Compound; Space group; Theory; Calculated electronic band gap [eV]; measured
CaCl2; P-3m1, no. 164; HSE06+D3(BJ); 6.77; CaCl2 (Pnnm): band gap = 10.5 eV (single crystal, XPS and quantum yield)